Computed values

Formula; Symmetry; System; Theory; Result
BeB2C2; Pbcm, #57; -; r2SCAN; volume 7.8 Å³ per atom
ZrIr3B4; P6_3/m, #176; -; PBE; net magnetic moment 0.00 μB per atom
Mn4AsCl5; Pmm2; -; r²SCAN+U+rVV10; net magnetic moment 0.00 μB per atom
BeTe; P63mc; -; r2SCAN; net magnetic moment 0.00 μB per atom
LiBaBi; P-6m2, #187; -; r2SCAN; "density 5.78 g/cm³; energy above competing phases 55 meV/atom; cohesive energy 2.94 eV/atom"
RbNaMoO4; P3, #143; -; r²SCANh; "calculated least direct gap 5.91 eV; density 3.70 g/cm³; energy above competing phases 17 meV/atom"
Li2MgS2; P63mc; -; r²SCANh; formation energy -1.57 eV per atom
CsMn2F6; Imma, #74; transition: Curie; r²SCAN+U fit to orders; "Curie-Weiss temperature by the fit to orders 305 K; magnon bandwidth by the fit to orders 92 meV"